Simulation summary

[AM05] V₁₅Al [Pm3̄m, no. 221]: electronic density of states near the Fermi level (within about 0.4 eV) = 1.460 states/eV per atom
[DFT (PBEsol)] Ag₂HgSiSe₃Te [Cm, no. 8]: electronic density of states near the Fermi level (within about 0.2 eV) = 0.064 states/eV per atom, Hill-averaged shear modulus G_H = 14.51 GPa, E_VRH = 39.46 GPa, Poisson's ratio (Hill) = 0.359, v_L (polycrystal) = 3.219 km/s, polycrystalline shear wave velocity = 1.508 km/s